Computed values

compound	case	method	⁶⁹Ga nuclear quadrupole coupling eQV_zz/h [MHz]	site spin magnetisation (Voronoi-cell integration) [electrons]
hexagonal gallium mononitride	Co-for-Ga substitution, charge +1, spin 5/2, about C3v symmetry, nucleus: Ga with 4 N at 1.94 to 1.99 Å, 3.2 Å from the atom with the most spin, mean of 3 alike	DD-PBE0 on HSE06 geometries	16.8	0.011
monoclinic gallium sesquioxide	pair made of a Ca-for-Ga substitution and a Li-for-Ga substitution, charge 0, spin 1/2, on the Ga site with 4 O at a mean 1.84 Å and the Ga site with 6 O at a mean 2.00 Å, about C1 symmetry, nucleus: Ga with 5 O at 1.87 to 2.04 Å, 3.95 Å from the atom with the most spin	PBEsol on HSE06 geometries	26.0	0.001